Simulation summary

| crystal | symmetry | functional | colour CIELAB (L*) | colour CIELAB (a*) | colour CIELAB (b*) | colour CIELAB (C*) |
|---|---|---|---|---|---|---|
| tetragonal Nb4AlB | P4/mcc, #124 | DFT (r2SCAN) | 81 | 0.00 | 2 | 2 |
| trigonal YAl2Si2 | P-3m1, #164 | DFT (r2SCAN) | 73 | 0.00 | -2 | 2 |
| trigonal ZnNi2Se3 | P-3m1, #164 | DFT (r2SCAN) | 79 | 0.00 | 2 | 2 |
| cubic La4PdGa12 | Im-3m, #229 | DFT (r2SCAN) | 87 | -3 | 4 | 5 |
| rhombohedral Rh3Zn4 | R-3, #148 | DFT (r2SCAN) | 80 | 0.00 | 4 | 4 |
| tetragonal ZrPt5Si | P4/mmm, #123 | DFT (r2SCAN) | 80 | 2 | -3 | 4 |
| cubic BaNiZn3 | Pm-3m, #221 | DFT (r2SCAN) | 79 | -6 | -3 | 7 |
| cubic antiperovskite Mn3InN | - | DFT (r2SCAN) | 71 | 2 | 0.00 | 2 |
| LaNiRh2 | R-3m | DFT (r2SCAN) | 82 | 2 | 4 | 4 |
| rhombohedral Y3Pt8Cu | R3m, #160 | DFT (r2SCAN) | 81 | -3 | -1 | 3 |
| V3Sn | Cmcm | DFT (r2SCAN) | 78 | 0.00 | 2 | 2 |
| tetragonal Ca5Pt4Ag | P4/mmm, #123 | DFT (r2SCAN) | 88 | -1 | 8 | 9 |
| tetragonal TiV5Mo2 | I4/mmm, #139 | DFT (r2SCAN) | 79 | -1 | 3 | 3 |
| orthorhombic Ag5AuZn6 | Cmmm, #65 | DFT (r2SCAN) | 84 | 8 | 7 | 11 |
| cubic Mn2TaAl | Fm-3m, #225 | DFT (r2SCAN) | 73 | 5 | -6 | 7 |
| HfTaC | Pnma | DFT (r2SCAN) | 74 | -1 | 4 | 4 |
| orthorhombic Y2NiIr2 | Immm, #71 | DFT (r2SCAN) | 77 | 2 | 0.00 | 2 |
| rhombohedral BaSn3 | R-3m, #166 | DFT (r2SCAN) | 83 | -1 | -1 | 2 |
| tetragonal MgPd4Zn2Sn | P4/mmm, #123 | DFT (r2SCAN) | 78 | 9 | 18 | 20 |
| tetragonal Pd12Cu3Sn | P4/mmm, #123 | DFT (r2SCAN) | 84 | 1 | 3 | 3 |
| La4AgGa | P4/mcc | DFT (r2SCAN) | 87 | -2 | 2 | 3 |
| monoclinic PtBi5 | Cm, #8 | r2SCAN+rVV10 | 86 | 0.00 | 2 | 2 |
| tetragonal Co3Ga | I4/mmm, #139 | DFT (r2SCAN) | 82 | -2 | 10 | 10 |
| tetragonal Ba2PdPt4As3 | P-4m2, #115 | DFT (r2SCAN) | 74 | -7 | 3 | 8 |
| SrPd6Sb4 | P-6m2 | DFT (r2SCAN) | 75 | 4 | 12 | 12 |
| orthorhombic Ru2RhGa3 | Cmmm, #65 | DFT (r2SCAN) | 70 | -5 | -3 | 6 |
| LaIn3 | Pm-3m | DFT (r2SCAN) | 89 | -1 | 4 | 4 |
| tetragonal Ni4Ir2GaSi | P-4m2, #115 | DFT (r2SCAN) | 82 | 0.00 | 2 | 2 |
| hexagonal Hf6NiSn2 | P-62m, #189 | DFT (r2SCAN) | 76 | 0.00 | 5 | 5 |
| DyGa | Cmcm | DFT (r2SCAN) | 72 | 0.00 | 7 | 7 |
| NdPtAl | Pnma | DFT (r2SCAN) | 78 | 1 | 4 | 4 |
| Y8Sn3Te4S | R-3m | r2SCAN+rVV10 | 66 | -3 | 3 | 4 |